Crystal, Theory, Remark, Result
B3 BeTe(110) with a cubic AlAs(110) overlayer, HSE06, -, ΔE_v (AlAs relative to BeTe) -0.30 eV
"tetragonal InGaP₂(100) [zincblende (110)] with a tetragonal AgAlSe₂(110) overlayer, coincidence cell 2", r2SCAN+rVV10, this method missed its lab check, ΔE_v (AgAlSe₂ relative to InGaP₂) -0.45 eV; ΔE_c (AgAlSe₂ relative to InGaP₂) -0.06 eV